First-principles data

r²SCAN+rVV10//rev-vdW-DF2 gives atomic Si adsorbed on Ni-terminated δ-Ni2Si(100) (axes b < a < c) precovered with 13.4 Si per nm² (A = 1.05 nm²) (remark: the same calculation in rev-vdW-DF2 missed its lab check on clean surfaces) a ΔEf [SiH4(g)/H2(g) reference] of -0.15 eV. optB88-vdW//rev-vdW-DF2 predicts that Hf(NH3)Cp2Cl2 adsorbed on Hf/N-terminated HfN(100) (remark: the same calculation in rev-vdW-DF2 missed its lab check; some starts fell apart, so it may be short-lived) has a formation energy relative to Hf(s), CH4(g), HCl(g), NH3(g) and H2(g) of 4.29 eV. rev-vdW-DF2 predicts that CH2OH adsorbed on Mo(110) precovered with 8.9 Cl per nm² (1.12 nm² cell) (remark: this method missed its lab check on clean surfaces; the layer rearranges into a higher form than its reference, and a lower one may exist) has a formation energy (gas-phase references: CH4, H2O, H2) of 2.18 eV and a change in adsorption energy relative to the clean surface (positive = weaker binding) of 1.70 eV. rev-vdW-DF2 predicts that CoCl adsorbed on Co/Si-terminated CoSi(100) precovered with 13.7 Si per nm² (1.17 nm² cell) (remark: this method missed its lab check on clean surfaces; the surface itself rearranges; the layer rearranges into a higher form than its reference, and a lower one may exist) has a formation energy w.r.t. Co(s) + HCl(g) + H2(g) of -1.66 eV and a change in adsorption energy relative to the clean surface (positive = weaker binding) of -0.83 eV. r²SCAN+rVV10//rev-vdW-DF2 gives dmap adsorbed on Al/Ni-terminated NiAl(110) precovered with 5.3 Al(CH3) per nm² (0.94 nm² cell, dmap: 1-dimethylamino-2-propoxide) (remark: the same calculation in rev-vdW-DF2 missed its lab check on clean surfaces; an adsorbed state may be short-lived) a formation energy w.r.t. CH4(g) + H2O(g) + NH3(g) + H2(g) of 4.47 eV and a change in adsorption energy relative to the clean surface (positive = weaker binding) of 1.08 eV. RPBE//rev-vdW-DF2 predicts that adsorbed SiH2CH3 on Si-terminated NbSi2(10-12) carrying 16.9 pre-adsorbed Nb per nm² (A = 1.53 nm²) (remark: the same calculation in rev-vdW-DF2 missed its lab check on clean surfaces; the surface itself rearranges; the layer rearranges into a lower form than its reference; an adsorbed state may be short-lived; the layer is metastable) has a formation energy (gas-phase references: CH4, SiH4, H2) of -1.16 eV and a change in adsorption energy relative to the clean surface (positive = weaker binding) of -1.09 eV. optB88-vdW//rev-vdW-DF2 predicts that BF2_ads on rhodium (100) (remark: the same calculation in rev-vdW-DF2 missed its lab check) has a formation energy (gas-phase references: HF, BH3, H2) of -3.72 eV. r2SCAN gives a missing Si atom close to the Si3N4/Si(111) heterointerface (0.7 Å into the Si from interface 1, at a site bonded to 1 N + 3 Si, Fermi level at the VBM of Si, against Si) (remark: one site in one model; the defect moves or rebonds away from this site; includes a wider rearrangement of the stack; not checked against measurements) a ΔEf, charge state +2 of 3.52 eV and a ΔEf, charge state +1 of 3.64 eV. r2SCAN gives a substitutional nitrogen impurity (N_O) in an amorphous oxide of Ga and Zn in the atomic ratio 5:1 (site: O, original coordination: 2 Ga (1.81, 1.92 Å) + 1 Zn (2.02 Å), Fermi level: CBM, reference states: ½N2 and ½O2) (remark: a learned potential made the glass; not checked against measurements, and a related check on crystals missed; one site in one model) a ΔEf (charge +1) of 5.80 eV and a ΔEf (charge -1) of 3.31 eV. rev-vdW-DF2 predicts that additional H atom adsorbed on the Al-terminated (100) surface of RuAl carrying 13.6 preadsorbed H per nm² (A = 1.61 nm²) (remark: this method missed its lab check on clean surfaces) has a formation energy with H2(g) as the reference state of -0.25 eV. RPBE//rev-vdW-DF2 gives IrO_ads on iridium (100) (remark: the same calculation in rev-vdW-DF2 missed its lab check) a formation energy w.r.t. Ir(s) + H2O(g) + H2(g) of 0.21 eV. rev-vdW-DF2 predicts that atomic H adsorbed on Ru(10-15) precovered with 2.4 acac per nm² (1.69 nm² cell, acac: acetylacetonate) (remark: this method missed its lab check on clean surfaces) has a formation energy with H2(g) as the reference state of -0.55 eV. rev-vdW-DF2 predicts that CHC adsorbed on Ru/Si-terminated CsCl-type RuSi(110) precovered with 9.3 SiCl per nm² (0.97 nm² cell) (remark: this method missed its lab check on clean surfaces; the surface itself rearranges; the layer rearranges into a lower form than its reference) has a ΔEf [CH4(g)/H2(g) reference] of 4.70 eV and a change in adsorption energy relative to the clean surface (positive = weaker binding) of 1.46 eV. RPBE//rev-vdW-DF2 gives SiCl2SiCl3 adsorbed on Si-terminated tetragonal WSi2(112) precovered with 4.8 N per nm² (1.24 nm² cell) (remark: the same calculation in rev-vdW-DF2 missed its lab check on clean surfaces; the surface itself rearranges; the layer rearranges into a lower form than its reference) a formation energy (gas-phase references: HCl, SiH4, H2) of -3.40 eV. HISS predicts that Al_In point defect close to the interface of amorphous Al2O3 on amorphous In3GaZn2O8 (0.7 Å into the amorphous In3GaZn2O8 from interface 1, at a site bonded to 5 O, Fermi level at the VBM of amorphous In3GaZn2O8, against fcc Al and tetragonal In) (remark: one site in one model; a hybrid's energy for a metal is a doubtful reference; not checked against measurements) has a ΔEf, charge state 0 of -3.81 eV. RPBE//rev-vdW-DF2 predicts that TaI(ads) on TaSi2(10-12) with Si termination and a precoverage of 15.7 Si/nm² (A = 1.53 nm²) (remark: the same calculation in rev-vdW-DF2 missed its lab check on clean surfaces; the surface itself rearranges; the layer rearranges into a lower form than its reference; the layer is metastable) has a formation energy w.r.t. Ta(s) + HI(g) + H2(g) of -1.78 eV and a change in adsorption energy relative to the clean surface (positive = weaker binding) of -0.16 eV.